Simulation summary

## bare C54-TiSi2(001), surface Si atom (bonded to 3 Si and 4 Ti, and to Si of the adsorbate; 0.1 Å above the adsorbate-free surface's top heavy atom) beside reacted SiMeCl3 (split into CH3Cl2Si (on Si and Ti) and Cl (on Ti)), coverage 0.64 per nm²
r2SCAN on r2SCAN+rVV10 geometries results
remark: the thin slab distorts; the surface is metastable, as it has a lower form; other products may be lower
Bader charge of Si (ground state): -0.18 e
Bader charge of Si (with the core hole, counting its charge): -1.03 e